silicon (100) surface, 2×1 dimer reconstruction, with one chlorine atom on each dimer atom, reaction MoO2Cl2 → MoOCl* + O* + Cl* (in which further bonds part too, opening one of the surface's Si-Si bonds, with one of its O inserted into a bond of the surface), 1.18 nm² cell by r2SCAN+rVV10 (remark: other bonds change too) => Mo-Si distance in the product between the atoms that were meant to bond 3.16 Å, product-state length of the newly formed Cl–Si bond 2.24 Å